{"compound": "Cu5 Mn1 Zn6", "space_group": "Immm", "method": "r²SCAN", "cell volume per atom [Å³/atom]": 12.8}